Simulation summary

Crystal & Space group & Theory & Energy separation between the two highest valence bands [eV] \\
\hline
SrCuGaF6 & C2, #5 & r²SCAN & 0.33 \\